DFT results

## Al2CMo3 (space group P4132), (221) slab
r2SCAN+rVV10 results
surface energy: 2.55 J/m²